{"formula": "hydroxylated monoclinic ZrO2(-111) surface (4.5 bridging OH/nm²)", "case": "Cl atom (bonded to Hf, and to Zr of the surface; accepting an H bond from O; one of 2 alike) of intact adsorbed HfCp2Cl2, coverage 0.75 per nm²", "xc": "r2SCAN+rVV10", "remark": "partly dissociated, with a bond stretched by over 18%; at best metastable, as a reacted form is lower; a bond of the surface opens", "bond length Cl-Hf [Å]": 2.62, "bond length Cl-Zr (to the surface) [Å]": 2.78, "hydrogen-bond length from H to its acceptor (accepted from O) [Å]": 2.59, "height above the adsorbate-free surface's top heavy atom [Å]": 0.8}
{"formula": "amorphous HfO2 with 6.7 F atoms/nm²", "case": "Cl atom (bonded to Hf; one of 3 alike) of intact adsorbed HfCl4, coverage 0.84 per nm²", "xc": "r2SCAN+rVV10", "remark": "one small patch, and a learned potential made the glass; the surface is metastable, as it has a lower form; a bond of the surface opens", "bond length Cl-Hf [Å]": 2.32, "height above the adsorbate-free surface's top heavy atom [Å]": 2.3}